{"formula": "MgZn3Se2Te2", "sg": "P3m1", "case": "-3.6% equibiaxial strain in (0001)", "xc": "DFT (PBEsol)", "computed bandgap energy [eV]": 0.47}
{"formula": "TiRhAl5", "sg": "P4/mmm", "xc": "HISS", "computed bandgap energy [eV]": 0.00}
{"formula": "CsMgCuSe2", "sg": "Cmme", "xc": "HSE06 hybrid DFT", "computed bandgap energy [eV]": 3.38}
{"formula": "CaZn3SeTe3", "sg": "R3m", "case": "-0.8% equibiaxial strain in (0001)", "xc": "HSE06 hybrid DFT", "computed bandgap energy [eV]": 2.25}
{"formula": "NbZn2Ga", "sg": "P4/mmm", "case": "-1.5% strain applied along the [100] axis", "xc": "LAK", "computed bandgap energy [eV]": 0.00}
{"formula": "Ca2Ni2Ga", "sg": "C2/m", "xc": "HSE06 hybrid DFT", "computed bandgap energy [eV]": 0.00}
{"formula": "AuPAs", "sg": "P3m1", "xc": "r2SCAN meta-GGA", "computed bandgap energy [eV]": 0.00}
{"formula": "Ba2Zn2AsSbF2", "sg": "P4mm", "case": "-1% strain applied along the [100] axis", "xc": "PBE0-1/3", "computed bandgap energy [eV]": 1.69}